Compound	Space group	Functional	Result
MoMn5Co6	Immm	r2SCAN	mean Bader charge (Mo) 0.50 e; mean Bader charge (Mn) 0.48 e; mean Bader charge (Co) -0.48 e
PdPt6Zn5	Immm	r2SCAN	mean Bader charge (Pd) -0.05 e; mean Bader charge (Pt) -0.56 e; mean Bader charge (Zn) 0.69 e
nickel ultraphosphate	P-1	r2SCAN+U	mean Bader charge (Ni) 1.50 e; mean Bader charge (P) 3.89 e; mean Bader charge (O) -1.55 e
iridium monoboride	Cmcm	r2SCAN	mean Bader charge (Ir) -0.47 e; mean Bader charge (B) 0.47 e